Calculated properties

Crystal & Case & Method & Remark & Result \\
\hline
ZrCl4 adsorbed on bare C54-TiSi2(001) & coverage 0.64 per nm², intact & r2SCAN+rVV10 & partly dissociated, with a bond stretched by over 18%; the thin slab distorts; the surface is metastable, as it has a lower form & shortest bond from adsorbate Zr to surface Ti 3.16 Å; shortest bond from adsorbate Cl to surface Ti 2.45 Å; shortest bond from adsorbate Zr to surface Si 2.58 Å; largest change in Zr-Cl bond length on adsorption 0.449 Å \\
ZrCl₄/Ti(0001), clean surface & coverage 0.84 per nm², intact & r2SCAN+rVV10 & partly dissociated, with a bond stretched by over 18%; may include a change of the slab's magnetic state; the slab's magnetism is unchecked; the slab's magnetism is probably much exaggerated; at best metastable, as a reacted form is lower in r2SCAN+rVV10 & shortest bond from adsorbate Zr to surface Ti 2.53 Å; shortest bond from adsorbate Cl to surface Ti 2.45 Å; largest change in Zr-Cl bond length on adsorption 0.439 Å \\
ZrCl4 adsorbed on bare TiN(111), ending in Ti & coverage 1.08 per nm², intact & rev-vdW-DF2 & partly dissociated, with a bond stretched by over 18%; at best metastable, as a reacted form is lower in r2SCAN+rVV10 & shortest bond from adsorbate Zr to surface Ti 2.56 Å \\